Computed values

Crystal  System  Functional  Remark  Theoretical band gap [eV]
rock-salt MgO with 4 Be for Mg in 16 formula units  one quasi-random cell, (001) film clamped to the lattice of VN, space group P1  DD-PBE0 on r²SCAN+rVV10 geometries  not checked against measurements  8.03